Computed values

Within r2SCAN, Cu₃Sb₄Y₃ (space group I-43d, #220) is found to have a density of 7.16 g/cm³, an E_hull (compound itself excluded from the hull) of 8 meV per atom and an E_coh per atom of 4.25 eV per atom.

Within TASK, Be₂F₆KNa (space group C2/c, #15) is found to have a computed direct–fundamental bandgap difference (TASK) of 0.00 eV.

CoNiY (space group Imma, #74) was studied in r2SCAN, where its computed E_g equals 0.00 eV.

Within r2SCAN+rVV10, Br₂Ra₂Se (space group P-3m1, #164) is found to have a net magnetic moment μ of 0.00 Bohr magnetons per atom.

F₄NiSn (space group Fdd2, #43) was studied in r2SCAN+U, where its maximum local magnetic moment equals 1.75 μ_B, its saturation magnetization equals 0.00 T and its energy gain of the FM state over the most stable alternative spin configuration equals -18 meV per magnetic atom.

Within r2SCAN, Fe2BeGe2 (space group Pnma) is found to have an average volume per atom of 12.4 Å³ per atom.

Cr₃Os (space group Pm-3n, #223) was studied in PBE, where its G equals 110.5 GPa and its E-modulus equals 293 GPa.

Within r2SCAN+rVV10, Cu₂NaO₄Y (space group P4/mmm, #123) is found to have an E_hull (compound itself excluded from the hull) of 19 meV per atom.